First-principles data

crystal; space group; case; functional; remark; density of states within about 0.4 eV of the Fermi energy [states/eV per atom]
Ca2Au3Ga4Al; P-4m2; point defect O_i⁰, calculated in a cell of 30 atoms; HSE; -; 0.338
Mg3Ir2RhSn3; P-62m; point defect Va_Sn⁰, calculated in a cell of 27 atoms; HSE; -; 0.387
Au5AgZn4; P4/mmm; -; GGA-PBEsol; -; 0.247
Ta2Pt3S2Se8; P-1; point defect Nb_Ta, 1 out of 4; SOGGA11; -; 0.298
Mg3Rh3In; R-3m; -; r2SCAN+D3(BJ)+SOC; -; 0.286
L12 Pt3Sn; -; point defect Be_Pt, 4.17% Be substitution; HSE03; -; 0.236
Y5Ir3; Cc; -; HSE12; -; 0.503
Ti2AlN; P63/mmc; Ag substituting for Al, 25% Ag; DFT-LDA; -; 0.502
TiPt2SSe5; P3m1; -; rVV10; -; 0.304
ScHfZr2N; P2/m; -; rev-vdW-DF2; -; 0.908
Mg3Pt12Ge; P4/mmm; -; r²SCAN; -; 0.666
Ba2LaCu3O7; P4mm; -; HSEsol; -; 0.245
ZrIr2Ni; P4/mmm; Hf substituting for Zr, 25% Hf; optB88-vdW; -; 0.811
B1 indium phosphide; -; point defect Sn_P, 1 out of 27; r²SCAN; doubtful; 0.372
Sr2Pd4PAs3; P-4m2; point defect Pd_As⁰ (4-fold site), calculated in a cell of 40 atoms; r2SCAN+SOC; -; 0.508
YPt6Ga; P4/mmm; point defect Li_Ga, 1 out of 4; GGA-PBEsol; -; 0.636